Nb₂Co in P-3m1, -2% biaxial strain in the (0001) plane
functional: PBEsol+DMFT
largest lasting moment of a d shell in the paramagnet: 0.621 μB
largest instantaneous moment of a d shell: 1.747 μB
mass enhancement of the quasiparticles: 1.758

ScAgTiSe4 in Imma
functional: PBEsol+DMFT
largest lasting moment of a d shell in the paramagnet: 0.060 μB
largest instantaneous moment of a d shell: 1.445 μB

Ta₇Rh₆ in R-3m
functional: PBEsol+DMFT
largest lasting moment of a d shell in the paramagnet: 0.055 μB
largest instantaneous moment of a d shell: 1.261 μB
mass enhancement of the quasiparticles: 1.029

PtNi in Pmmn, +1% uniaxial strain along [001]
functional: PBEsol+DMFT
largest lasting moment of a d shell in the paramagnet: 0.347 μB
largest instantaneous moment of a d shell: 1.061 μB
mass enhancement of the quasiparticles: 1.725